Be2CuPt (Fm-3m, cubic), spin-orbit: if heavy | Ziman's formula (on r2SCAN's electron-phonon coupling, with PBEsol's spin-orbit correction) | relative increase in electron-phonon resistivity with temperature at 300 K in r²SCAN (spin-orbit correction included, if any): 0.387 % per K
AlHfMg2B8 (P6/mmm, hexagonal), spin-orbit: if heavy | Ziman's formula (on r2SCAN's electron-phonon coupling, with PBEsol's spin-orbit correction) | relative increase in electron-phonon resistivity with temperature at 300 K in r²SCAN (spin-orbit correction included, if any): 0.591 % per K
AuAgPd (I41/amd, tetragonal), spin-orbit: if heavy | Ziman's formula (on r2SCAN's electron-phonon coupling, with PBEsol's spin-orbit correction) | relative increase in electron-phonon resistivity with temperature at 300 K in r²SCAN (spin-orbit correction included, if any): 0.350 % per K
LuBiO2 (R-3m) | Ziman's formula (on r2SCAN's electron-phonon coupling, with PBEsol's spin-orbit correction) | relative increase in electron-phonon resistivity with temperature at 300 K in r²SCAN (spin-orbit correction included, if any): 0.341 % per K
Pd5Mg5Sb (P3m1, trigonal), spin-orbit: if heavy | Ziman's formula (on r2SCAN's electron-phonon coupling, with PBEsol's spin-orbit correction) | relative increase in electron-phonon resistivity with temperature at 300 K in r²SCAN (spin-orbit correction included, if any): 0.358 % per K
La2AsTe (R-3m), spin-orbit: if heavy | Ziman's formula (on r2SCAN's electron-phonon coupling, with PBEsol's spin-orbit correction) | relative increase in electron-phonon resistivity with temperature at 300 K in r²SCAN (spin-orbit correction included, if any): 0.350 % per K
VTaN (P4/nmm, tetragonal), spin-orbit: if heavy | Ziman's formula (on r2SCAN's electron-phonon coupling, with PBEsol's spin-orbit correction) | relative increase in electron-phonon resistivity with temperature at 300 K in r²SCAN (spin-orbit correction included, if any): 0.419 % per K
Ta3Re (Immm), spin-orbit: if heavy | Ziman's formula (on r2SCAN's electron-phonon coupling, with PBEsol's spin-orbit correction) | relative increase in electron-phonon resistivity with temperature at 300 K in r²SCAN (spin-orbit correction included, if any): 0.360 % per K